Simulation summary

compound; case; theory; remark; result
an antiparallel bilayer of GaSe-type AlS with its upper layer shifted 1/6 of the cell's long diagonal from AbbA AccA stacking; sites lettered from the bottom, anions in capitals, AbbA BaaB is at 1/3; r²SCAN+rVV10; not checked against measurements; "stacking energy relative to AbbA BaaB 34.50 meV per unit cell; perpendicular distance between facing atomic planes of neighbouring layers 3.578 Å"
bilayer of GaSe-type GaInS2 (S-Ga-In-S from the bottom) on GaSe-type GaInS2 (S-In-Ga-S from the bottom) with its upper layer shifted 7/12 of the cell's long diagonal from AbbA AccA stacking; sites lettered from the bottom, anions in capitals, AbbA BaaB is at 1/3; r²SCAN+rVV10; not checked against measurements; "stacking energy relative to AbbA BaaB 11.04 meV per unit cell; perpendicular distance between facing atomic planes of neighbouring layers 3.185 Å"
bilayer of GaSe-type GaInSe2 (Se-In-Ga-Se from the bottom) on GaSe-type GaInSe2 (Se-Ga-In-Se from the bottom) midway between AbbA BaaB and AbbA CbbC stacking; stacking listed bottom to top, anions in uppercase; optB86b-vdW; "not checked against measurements; sensitive to the choice of valence shells"; "stacking energy relative to AbbA BaaB 15.07 meV per unit cell; perpendicular distance between facing atomic planes of neighbouring layers 3.204 Å"
a bilayer of GaSe-type In2SeTe (Se-In-In-Te from the bottom) on GaSe-type In2SeTe (Te-In-In-Se from the bottom) in AbbA CbbC stacking; sites lettered from the bottom, anions in capitals; LDA; not checked against measurements; "stacking energy relative to AbbA BaaB -23.73 meV per unit cell; perpendicular distance between facing atomic planes of neighbouring layers 2.631 Å; interlayer shear phonon frequency with the layers treated as rigid 18.9 cm^-1; LB mode frequency (rigid-layer approximation) 23.7 cm^-1"
a bilayer of GaSe-type Ga2SSe (S-Ga-Ga-Se from the bottom) in AbbA CbbC stacking; sites lettered from the bottom, anions in capitals; LDA; not checked against measurements; "stacking energy relative to AbbA BaaB 1.92 meV per unit cell; perpendicular distance between facing atomic planes of neighbouring layers 3.038 Å; ΔV (top vacuum − bottom vacuum) 408.6 mV; interlayer shear phonon frequency with the layers treated as rigid 15.4 cm^-1; LB mode frequency (rigid-layer approximation) 25.2 cm^-1"
an antiparallel bilayer of GaSe-type AlS on GaS in AbbA CbbC stacking; sites lettered from the bottom, anions in capitals, strained to a common lattice; rev-vdW-DF2; not checked against measurements; "stacking energy relative to AbbA BaaB 0.84 meV per unit cell; perpendicular distance between facing atomic planes of neighbouring layers 3.146 Å; ΔV (top vacuum − bottom vacuum) 43.4 mV; interlayer shear phonon frequency with the layers treated as rigid 18.2 cm^-1; LB mode frequency (rigid-layer approximation) 34.2 cm^-1"